formula & symmetry & system & theory & remark & result \\
\hline
Mn$_4$Ni$_5$ & I4/mmm & (001) in-plane biaxial strain of -3% & r2SCAN meta-GGA & not the ground state; doubtful & energy relative to the unstrained cell 15.54 meV/atom; mean in-plane stress, positive in tension -7.301 GPa \\
ordered NaBr$_{0.5}$I$_{0.5}$ & Imma & - & HSE06 hybrid DFT & - & computed smallest direct gap 4.526 eV \\
V$_3$Ru$_2$ & C2/m & - & r2SCAN+rVV10 & - & energy of formation -0.31 eV/atom \\
ZnNi$_2$Br$_6$ & P-31m & in the CdNi$_2$Br$_6$ lattice & SCAN & doubtful & mean electron mass 1.95 m_e \\